Calculated properties

Compound  System  Method  Remark  Result
the reaction Rh(cod)(Cp)* → Rh(Cp)* + cod* on Rh(100)  cod: 1,5-cyclooctadiene  rev-vdW-DF2  this method missed its lab check; a much lower path may exist; DFT didn't follow the whole path  activation energy (Ea) relative to the adsorbed reactant state 2.18 eV; TS energy vs. gas-phase reactant 0.20 eV
the reaction OC(O)CFO* → CFC(O)O* + O* on Ir(100)  -  r2SCAN+rVV10//rev-vdW-DF2  the same calculation in rev-vdW-DF2 missed its lab check  activation energy (Ea) relative to the adsorbed reactant state 0.79 eV
dissociation of Mo(CH2CHCHCH2)3* into Mo(CH2CHCHCH2)2* and CH2CHCHCH2* on the Mo(110) surface precovered with CH2CHCHCH2 at 1.7 nm⁻²  cell cross-section 1.75 nm^2  rev-vdW-DF2  this method missed its lab check on clean surfaces' barriers; the barrier may be far too high, as the path may not begin at the reactant's lowest pose; a lower path, on which other bonds change too, may exist; only an estimate, as no saddle converged  activation energy (Ea) relative to the adsorbed reactant state 2.48 eV
reaction Ru(C2H5)Cp(CO)2* → RuCp(CO)2* + C2H5* on Ru(10-15) precovered with 4.1 C2H5 per nm²  cell cross-section 1.69 nm^2  r2SCAN+rVV10//rev-vdW-DF2  the same calculation in rev-vdW-DF2 missed its lab check on clean surfaces' barriers  activation energy (Ea) relative to the adsorbed reactant state 0.71 eV
SiHCH3_ad → CH3_ad + SiH_ad on NiSi(010) (Ni/Si-term., b < a < c)  -  RPBE//rev-vdW-DF2  -  activation energy (Ea) relative to the adsorbed reactant state 1.06 eV